DFT results

According to PET-OMat-S (machine-learned potential), YSH (P-6m2) (-1.6% biaxial strain in the (11-20) plane) has an energy relative to the unstrained structure of 5.294 meV per atom and an average in-plane stress (σxx + σyy)/2 (tensile > 0) of -3.543 GPa.

According to r2SCAN+rVV10, GeBi₂SeTe₃ (R3m) (+3.6% biaxial strain in the (11-20) plane) has an energy relative to the unstrained structure of 14.28 meV per atom and an average in-plane stress (σxx + σyy)/2 (tensile > 0) of 1.840 GPa.

At the DFT (r2SCAN) level, LaY3Pd4O10 (Pm) (+2.4% biaxial strain in the (001) plane) shows an energy relative to the unstrained structure of 10.01 meV per atom and an average in-plane stress (σxx + σyy)/2 (tensile > 0) of 4.924 GPa.

At the optB88-vdW level, LaBrI₂ (Cmcm) (+3% biaxial strain in the (010) plane, other dimensions held) shows an energy relative to the unstrained structure of 14.30 meV per atom and an average in-plane stress (σxx + σyy)/2 (tensile > 0) of 1.894 GPa.

At the AM05 level, Lu₂C₃N₆ (R32) (+2.25% biaxial strain in the (10-10) plane, other dimensions held) shows an energy relative to the unstrained structure of 12.43 meV per atom and an average in-plane stress (σxx + σyy)/2 (tensile > 0) of 5.608 GPa.

At the DFT (LDA) level, LiO (P6̄m2) (+1.5% shear strain between [0001] and [11-20]) shows an energy relative to the unstrained structure of 0.104 meV per atom and a shear stress σs of 0.275 GPa.

At the r2SCAN+rVV10 level, WMo₂Se₂Te₄ (P3m1) (-2% biaxial strain in the (0001) plane) shows an energy relative to the unstrained structure of 11.29 meV per atom and an average in-plane stress (σxx + σyy)/2 (tensile > 0) of -3.792 GPa.

According to DFT (r2SCAN), Sc₂O₂Se (P3̄m1) (-3% uniaxial strain along [0001], other dimensions held) has an energy relative to the unstrained structure of 10.73 meV per atom and a uniaxial stress (tension positive) of -7.881 GPa.

At the PET-OMat-S (machine-learned potential) level, A15 Mo₃Ir (-2% uniaxial strain along [111]) shows an energy relative to the unstrained structure of 3.525 meV per atom and a uniaxial stress (tension positive) of -3.463 GPa.

At the Tersoff (force field) level, SiC (P3m1) (+3% biaxial strain in the (11-20) plane, other dimensions held) shows an energy relative to the unstrained structure of 31.66 meV per atom and an average in-plane stress (σxx + σyy)/2 (tensile > 0) of 15.70 GPa.

At the DFT (PBEsol) level, B₂PAs (P4̄m2) (+1.5% biaxial strain in the (100) plane) shows an energy relative to the unstrained structure of 6.812 meV per atom and an average in-plane stress (σxx + σyy)/2 (tensile > 0) of 5.676 GPa.

At the vdW-DF level, SrZnO₂ (R3̄m) (+1% biaxial strain in the (10-10) plane) shows an energy relative to the unstrained structure of 1.549 meV per atom and an average in-plane stress (σxx + σyy)/2 (tensile > 0) of 1.300 GPa.

At the DFT (LDA) level, Ca₂SF₂ (P3̄m1) (+4.5% shear strain between [0001] and [1-100]) shows an energy relative to the unstrained structure of 5.612 meV per atom and a shear stress σs of 2.457 GPa.

According to PET-OMat-S (machine-learned potential), La3LuO6 (P3m1) (+2.4% uniaxial strain along [0001]) has an energy relative to the unstrained structure of 2.443 meV per atom and a uniaxial stress (tension positive) of 2.150 GPa.

According to DFT (r2SCAN), ordered Mg₀.₂Zn₀.₈Se₀.₂Te₀.₈ (Imm2) (-1.2% uniaxial strain along [001]) has an energy relative to the unstrained structure of 0.504 meV per atom and a uniaxial stress (tension positive) of -0.470 GPa.

According to LAK, ordered In₀.₅Al₀.₅Sb (P4̄m2) (+1.6% biaxial strain in the (001) plane) has an energy relative to the unstrained structure of 4.151 meV per atom and an average in-plane stress (σxx + σyy)/2 (tensile > 0) of 1.190 GPa.

According to MACE-MPA-0 (machine-learned potential), Cu2Sb-type MnAlGe (P4/nmm) (+2% biaxial strain in the (110) plane) has an energy relative to the unstrained structure of 7.862 meV per atom and an average in-plane stress (σxx + σyy)/2 (tensile > 0) of 4.095 GPa.

At the DFT (LDA) level, ordered GaAs₀.₅Sb₀.₅ (Cm) (-1.5% uniaxial strain along [100]) shows an energy relative to the unstrained structure of 2.005 meV per atom and a uniaxial stress (tension positive) of -1.736 GPa.

At the DFT (PBEsol) level, ZnGa₂SiAs₄ (I4̄2m) (-2% biaxial strain in the (100) plane) shows an energy relative to the unstrained structure of 6.737 meV per atom and an average in-plane stress (σxx + σyy)/2 (tensile > 0) of -2.518 GPa.

According to MACE-MPA-0 (machine-learned potential), CuIn (P6₃/mmc) (-1.5% uniaxial strain along [1-100]) has an energy relative to the unstrained structure of 0.313 meV per atom and a uniaxial stress (tension positive) of -0.360 GPa.

According to BLYP, Li₃AgCl₄ (R3m) (-1% biaxial strain in the (0001) plane) has an energy relative to the unstrained structure of 0.487 meV per atom and an average in-plane stress (σxx + σyy)/2 (tensile > 0) of -0.328 GPa.

At the WC level, BaZnO₂ (Cmcm) (-1% biaxial strain in the (001) plane) shows an energy relative to the unstrained structure of 2.497 meV per atom and an average in-plane stress (σxx + σyy)/2 (tensile > 0) of -2.520 GPa.

At the DFT (LDA) level, Ba₄O₃ (P4̄3m) (+3.6% biaxial strain in the (111) plane) shows an energy relative to the unstrained structure of 11.38 meV per atom and an average in-plane stress (σxx + σyy)/2 (tensile > 0) of 1.737 GPa.

At the rev-vdW-DF2 level, Cs3Ag2Cl2Br3 (I4/mmm) (+2% uniaxial strain along [110]) shows an energy relative to the unstrained structure of 1.538 meV per atom and a uniaxial stress (tension positive) of 0.639 GPa.